Compound, Symmetry, System, Theory, Remark, Result
IrPt3Sb8 (iridium platinum antimonide), R-3, "(0001) slab, 11.2 Å thin film", r²SCAN+rVV10+SOC, -, work function φ 4.64 eV
Ca6Au5Cu, C2/m, -, r2SCAN meta-GGA, -, density of states within about 0.4 eV of the Fermi energy 0.626 states/eV per atom
intermetallic Ca5Ag, C2/m, "(100) slab, 12.1 Å thin film", r2SCAN meta-GGA, -, average nearest-neighbor distance ⟨dNN⟩ 3.288 Å; vertical distance between the film's topmost and bottommost nuclei 9.991 Å; shortest interatomic distance 3.076 Å
ScGeSe, P4/nmm, "(100) slab, 11.0 Å thin film", rev-vdW-DF2, doubtful: it includes the strain energy of another functional's geometry, E_surf 1.20 J/m2
intermetallic YPt2Al, R-3m, "neutral platinum vacancy defect (VPt), 32-atom cell, chemical potentials of the pure elements", r²SCAN+SOC, doubtful: it includes the strain energy of another functional's geometry, ΔEf 1.51 eV
FePdP (iron palladium phosphide), P4/nmm, "(100) slab, 9.0 Å thin film", DFT (PBEsol), -, density of states within about 0.2 eV of the Fermi energy 0.851 states/eV per atom; DOS spin polarization near EF -13.67 %; largest local spin magnetic moment μ_spin 1.701 Bohr magnetons
BaMo6Te8 (barium molybdenum telluride), R-3, "neutral tellurium vacancy defect (VTe) (4-fold site), 30-atom cell, chemical potentials of the pure elements", PET-OMAD-S (machine-learned potential), -, ΔEf 2.69 eV
intermetallic Pd3Pt9Al4, Amm2, -, PET-OMat-S (machine-learned potential), -, Hill shear modulus 67.99 GPa; Hill-averaged Young's modulus 182.9 GPa; highest Γ-point phonon frequency of the simulation cell 302.5 cm-1; energy relative to the composition-weighted average of Pt3Al and Pd3Al in their P4/mbm forms -4.814 meV/atom; VRH Poisson's ratio 0.345; longitudinal sound speed in the polycrystalline material 4.360 km s⁻¹
CoCl3 (cobalt chloride), R-3, "two-dimensional crystal, layer number N = 1", rev-vdW-DF2, -, cleavage energy 0.24 J/m2
ordered MgIn0.75Ga0.25, P4/mmm, "(110) slab, 11.3 Å thin film", DFT (PBEsol), -, E_surf 0.72 J/m2
ScCo2In, P4/mmm, "neutral In vacancy, 32-atom cell, from the pure elements", DFT (PBEsol), -, ΔEf 3.50 eV
intermetallic Ca2Zn2In, P4/mbm, "lead at the indium position (PbIn), 1 in every 6 substituted", r2SCAN meta-GGA, -, density of states within about 0.4 eV of the Fermi energy 0.544 states/eV per atom